Simulation summary

LAK + Landauer transport gives the Σ9 CSL boundary in fcc Ir (asymmetric tilt, (5 5 11)/(1 1 13) planes, [1-10] axis) (remark: the same calculation in r2SCAN missed its lab check) a specific resistance of 0.587 fΩ m², a mean electron reflection probability (incident from the (5 5 11) grain) of 53.6 %, a mean electron reflection probability (incident from the (1 1 13) grain) of 54.0 % and a Landauer conductance per area of 0.9156 ×10¹⁵ S/m².
PBEsol + Landauer transport predicts that the Σ13 (001) twist grain boundary in fcc Cu (remark: the same calculation in r2SCAN missed its lab check) has a specific resistance of 0.114 fΩ m², a mean electron reflection probability of 11.3 % and a Landauer conductance per area of 0.9854 ×10¹⁵ S/m².
PBEsol + spin-orbit coupling + Landauer transport predicts that the Σ31 (7-32)[11-2] symmetric tilt grain boundary in bcc Ta (remark: the same calculation in r2SCAN missed its lab check) has a specific resistance of 0.615 fΩ m², a mean electron reflection probability of 52.2 % and a Landauer conductance per area of 0.8491 ×10¹⁵ S/m².
r²SCAN + Landauer transport gives the fcc-Rh(111)/bcc-W(110) (4 ML)/fcc-Rh(111) junction (bottom-up layer order, 6:5:6 surface meshes in the common cell, largest strain 2.6%, in-plane misorientation of close-packed rows 19° between layers 1 and 2 and 19° between layers 2 and 3, twinned electrodes) (remark: this method missed its lab check on sharp joins of pure metals; an idealized interface; it has moments that may be an artifact) a specific resistance of 2.07 fΩ m², a mean electron reflection probability of 82.2 % and a Landauer conductance per area of 0.3974 ×10¹⁵ S/m².
PBEsol + Landauer transport predicts that the Σ29 (520)[001] symmetric tilt grain boundary in bcc Mo (remark: the same calculation in r2SCAN missed its lab check) has a specific resistance of 0.978 fΩ m², a mean electron reflection probability of 55.2 % and a Landauer conductance per area of 0.5645 ×10¹⁵ S/m².
r²SCAN + Landauer transport gives the (-3 -4 1)//(1 2 -1) asymmetric boundary (88°) in FeB-structured TiSi (remark: this method missed its lab check on pure metals' clean boundaries; a form of nearly equal energy has another resistance; may not be converged) a specific resistance of 5.95 fΩ m², a mean electron reflection probability of 59.2 % and a Landauer conductance per area of 0.09951 ×10¹⁵ S/m².
PBEsol + spin-orbit coupling + Landauer transport predicts that the hcp Ru(0001) / D022 Al3Hf(112) junction (bottom-up sequence, lattice matching 14:3 (surface cells), largest strain 2.9%, in-plane rotation of close-packed rows 25° per successive crystal) (remark: the same calculation in r2SCAN missed its lab check on sharp joins of pure metals; an idealized interface) has a specific resistance of 2.35 fΩ m², a mean electron reflection probability (incident from the lower Ru) of 83.8 %, a mean electron reflection probability (incident from the upper Al3Hf) of 42.3 % and a Landauer conductance per area of 0.2687 ×10¹⁵ S/m².
LAK + Landauer transport predicts that the Σ3 (112)[1-10] symmetric tilt grain boundary in rock-salt TaC (remark: the same calculation in r2SCAN missed its lab check on pure metals' clean boundaries) has a specific resistance of 1.53 fΩ m², a mean electron reflection probability of 63.1 % and a Landauer conductance per area of 0.4114 ×10¹⁵ S/m².
LAK + Landauer transport predicts that the C11b WSi2(110) / about 10 Å of melt-quenched TiN / C11b WSi2(110) junction (lowest total energy among 3 small samples, stack order bottom → top, close-packed rows aligned parallel) (remark: the same calculation in r2SCAN missed its lab check on sharp joins of pure metals; a learned potential made the glass; sensitive to the cell, as the crystal has few channels) has a specific resistance of 14.9 fΩ m², a mean electron reflection probability of 65.8 % and a Landauer conductance per area of 0.04400 ×10¹⁵ S/m².
PBEsol + Landauer transport gives the fcc Au Σ3 [1-10] ATGB with (55-7)/(-1-13) planes (remark: the same calculation in r2SCAN missed its lab check; a lower structure may exist; may depend on the cell's size) a specific resistance of 0.259 fΩ m², a mean electron reflection probability (incident from the (55-7) grain) of 16.9 %, a mean electron reflection probability (incident from the (-1-13) grain) of 19.6 % and a Landauer conductance per area of 0.7042 ×10¹⁵ S/m².
LAK + Landauer transport gives the (20-21)[1-210] symmetric tilt grain boundary in hcp Zr (remark: the same calculation in r2SCAN missed its lab check) a specific resistance of 1.70 fΩ m², a mean electron reflection probability of 44.6 % and a Landauer conductance per area of 0.2629 ×10¹⁵ S/m².
LAK + Landauer transport gives the (11-25) symmetric tilt grain boundary about the [1-100] axis in hcp Re (remark: the same calculation in r2SCAN missed its lab check) a specific resistance of 1.07 fΩ m², a mean electron reflection probability of 58.5 % and a Landauer conductance per area of 0.5446 ×10¹⁵ S/m².
r²SCAN + Landauer transport predicts that the Al-rich antiphase boundary on (1 0 0) with displacement vector 1/2[1 -1 1] in CsCl-type NiAl (remark: this method missed its lab check on pure metals' clean boundaries) has a specific resistance of 0.557 fΩ m², a mean electron reflection probability of 35.4 % and a Landauer conductance per area of 0.6365 ×10¹⁵ S/m².
LAK + Landauer transport predicts that the Σ29 (423)[11-2] symmetric tilt grain boundary in CsCl-type RuAl (remark: the same calculation in r2SCAN missed its lab check on pure metals' clean boundaries) has a specific resistance of 1.15 fΩ m², a mean electron reflection probability of 61.3 % and a Landauer conductance per area of 0.5311 ×10¹⁵ S/m².
PBEsol + Landauer transport predicts that the metal-to-metal interface of bcc W(110) with an interfacial O dose of 3.5 × 10¹⁴ at/cm² (stack given from the bottom upwards, close-packed rows aligned) (remark: the same calculation in r2SCAN missed its lab check on sharp joins of pure metals; an idealized interface) has a specific resistance of 0.526 fΩ m², a mean electron reflection probability of 31.9 % and a Landauer conductance per area of 0.6063 ×10¹⁵ S/m².
PBEsol + Landauer transport gives the asymmetric 52.2° grain boundary (3 -4 0)/(2 -11 10) (Σ75) in CsCl-type RhAl (remark: the same calculation in r2SCAN missed its lab check on pure metals' clean boundaries) a specific resistance of 5.24 fΩ m², a mean electron reflection probability (incident from the (3 -4 0) grain) of 69.2 %, a mean electron reflection probability (incident from the (2 -11 10) grain) of 69.1 % and a Landauer conductance per area of 0.1320 ×10¹⁵ S/m².
LAK + Landauer transport predicts that the stack of N-terminated rock-salt TaN(111) (bottom) and fcc Ir(111) (top) (bottom-up sequence, lattice matching 3:4 (surface cells), largest strain 0.5%, in-plane rotation of close-packed rows 30° per successive crystal) (remark: the same calculation in r2SCAN missed its lab check on sharp joins of pure metals; an idealized interface) has a specific resistance of 2.20 fΩ m², a mean electron reflection probability (incident from the lower TaN) of 78.4 %, a mean electron reflection probability (incident from the upper Ir) of 80.6 % and a Landauer conductance per area of 0.3612 ×10¹⁵ S/m².
r²SCAN + Landauer transport predicts that the Mo2N (fcc metal with ordered N in half of its octahedral holes)(001) / fcc Cu(111) junction (bottom-up sequence, lattice matching 3:10 (surface cells), largest strain 1.5%, in-plane rotation of close-packed rows 14° per successive crystal) (remark: this method missed its lab check on sharp joins of pure metals; an idealized interface; may not be converged) has a specific resistance of 2.58 fΩ m², a mean electron reflection probability (incident from the lower Mo2N) of 66.4 %, a mean electron reflection probability (incident from the upper Cu) of 75.5 % and a Landauer conductance per area of 0.2750 ×10¹⁵ S/m².
PBEsol + spin-orbit coupling + Landauer transport gives the hcp Os (21-34) twin boundary (remark: the same calculation in r2SCAN missed its lab check) a specific resistance of 0.915 fΩ m², a mean electron reflection probability of 55.5 % and a Landauer conductance per area of 0.6067 ×10¹⁵ S/m².
r²SCAN + Landauer transport gives the L12 Al3Sc(111) / about 10 Å of melt-quenched TaN / L12 Al3Sc(111) junction (mean of 3 small samples, listed from the bottom up, close-packed rows parallel, the two leads twinned) (remark: this method missed its lab check on sharp joins of pure metals; a learned potential made the glass; the film has reacted with the leads) a specific resistance of 6.22 fΩ m².
r²SCAN + Landauer transport predicts that the fcc Rh(111) / 7.1 C atoms per nm² / fcc Rh(111) junction (listed from the bottom up, close-packed rows parallel, the two leads twinned) (remark: this method missed its lab check on sharp joins of pure metals; an idealized interface; it has moments that may be an artifact) has a specific resistance of 0.380 fΩ m², a mean electron reflection probability of 45.2 % and a Landauer conductance per area of 1.190 ×10¹⁵ S/m².
r²SCAN + Landauer transport predicts that the 67-degree asymmetric grain boundary joining (-1 3 -1) and (-2 0 1) planes in TiSi<sub>2</sub> with the C54 structure (axes labelled so that a < b < c) (remark: this method missed its lab check on pure metals' clean boundaries; a form of nearly equal energy has another resistance) has a specific resistance of 2.03 fΩ m², a mean electron reflection probability (incident from the (-1 3 -1) grain) of 55.1 %, a mean electron reflection probability (incident from the (-2 0 1) grain) of 58.2 % and a Landauer conductance per area of 0.2792 ×10¹⁵ S/m².
r²SCAN + Landauer transport gives the asymmetric 93° grain boundary (-1 -1 0)/(4 0 1) in C49 ZrSi2 (remark: this method missed its lab check on pure metals' clean boundaries) a specific resistance of 5.40 fΩ m², a mean electron reflection probability (incident from the (-1 -1 0) grain) of 62.4 %, a mean electron reflection probability (incident from the (4 0 1) grain) of 63.1 % and a Landauer conductance per area of 0.1163 ×10¹⁵ S/m².
LAK + Landauer transport predicts that the Σ31 (651)[-111] symmetric tilt grain boundary in rock-salt TiN (remark: the same calculation in r2SCAN missed its lab check on pure metals' clean boundaries) has a specific resistance of 0.682 fΩ m², a mean electron reflection probability of 46.4 % and a Landauer conductance per area of 0.6804 ×10¹⁵ S/m².